rubidium bismuth neptunium sulfide Rb$_{3}$Bi$_{3}$NpS$_{8}$ [R$\bar{3}$m, rhombohedral]; r²SCAN+rVV10; Np 5f orbital occupancy per atom: 3.9; Np 5f-band center vs. VBM (occupied states): -0.77 eV; S 3p orbital occupancy per atom: 4.8; S 3p-band center vs. VBM (occupied states): -2.15 eV